Computed values

Compound & Space group & Method & Bulk modulus B$_0$ [GPa] \\
\hline
SnSi$_4$C$_5$ & P3m1 & GFN1-xTB (tight binding) & 199 \\